Computed values

When ScIr4Sn6 (space group I-42m) is calculated with r²SCAN, the mean Bader charge on scandium atoms is 1.62 e, the mean Bader charge on iridium atoms is -1.27 e and the mean Bader charge on tin atoms is 0.57 e.